Simulation summary

DFT-HSE06 run on CuHg2AlTeS3 in P1 finished: electron effective mass = 0.14 m_e
SCAN+rVV10 run on LaYAgAl in P4mm finished: volume = 25.1 Å³/atom
DFT-PBEsol run on Pt6AgSb in Fm-3m, #225 finished: computed band gap = 0.00 eV
vdW-DF run on Ba3MgO in Pm-3m, #221 finished: volume = 35.7 Å³/atom
DFT-HSE06 run on La4Zr4Bi3Pb in I4mm, #107 finished: computed band gap = 0.00 eV
PET-OMat-S (machine-learned potential) run on ordered In0.25Al0.75P0.25Sb0.75 in R3m, #160 finished: elastic constant C44 = 24.72 GPa, highest zone-centre vibration of the computed cell = 345.7 cm⁻¹, Poisson's ratio (Hill average) = 0.272, Vickers hardness (empirical estimate) = 4.183 GPa, longitudinal speed of sound in a polycrystal = 4.567 km/s, transverse speed of sound in a polycrystal = 2.557 km/s
DFT-PBEsol run on YTaGa in P4/nmm, on the lattice of ScTaGa finished: density of states within about 0.2 eV of the Fermi level = 0.865 states/eV per atom, Drude plasma energy (mean over directions) = 4.006 eV, Drude plasma energy (in the basal plane) = 4.513 eV, Drude plasma energy (along c) = 2.721 eV, resistivity times mean free path, ρλ (mean over directions) = 13.44 10⁻¹⁶ Ω m², resistivity times mean free path, ρλ (in the basal plane) = 10.79 10⁻¹⁶ Ω m²
LAK run on Ti4N2AsSb in P-6m2, #187 finished: volume = 14.1 Å³/atom
optPBE-vdW run on SnSe in P6_3mc, #186, keeping the GeSe lattice finished: density of states within about 0.2 eV of the Fermi level = 0.268 states/eV per atom
DFT-r2SCAN run on MnCu2SnTe3Se in Cm finished: formation energy = -0.32 eV/atom
r2SCAN+D3(BJ)-ATM run on RbKMgGeO4 in I-4, #82 finished: static dielectric constant = 9.8
DFT-PBEsol run on ordered AlAs0.5Sb0.5 in P-4m2, #115, +2.4% biaxial strain parallel to (001), zero out-of-plane strain finished: energy relative to the unstrained cell = 12.10 meV/atom, mean in-plane stress, positive in tension = 2.998 GPa
BEEF-vdW run on In2PSb in C2/m finished: density of states within about 0.2 eV of the Fermi level = 0.505 states/eV per atom, mean Fermi velocity = 7.280 10⁵ m/s, shear modulus (Hill average) = 18.36 GPa, Young's modulus (Hill average) = 49.07 GPa, Poisson's ratio (Hill average) = 0.336, longitudinal speed of sound in a polycrystal = 3.468 km/s
DFT-HSE06 run on KYIn2I5Cl in P1, #1 finished: highest zone-centre vibration of the computed cell = 247.4 cm⁻¹, energy of mixing from KYIn2Cl6 and KYIn2I6 in the R3 structure = 0.212 meV/atom
DFT-PBEsol run on Si3Ge2Sn in I-4m2, #119, under an applied pressure of 2 GPa finished: lowest optical phonon at the zone centre (negative if imaginary) = 57.79 cm⁻¹, mean lattice thermal conductivity at 300 K = 22.03 W/(m K), lattice thermal conductivity across the c axis at 300 K = 25.89 W/(m K), mean lattice thermal conductivity at 300 K with a single isotope of each element = 24.14 W/(m K)
DFT-HSE06 run on MnCo2In in Fm-3m, #225 finished: magnetic moment = 1.94 μB/atom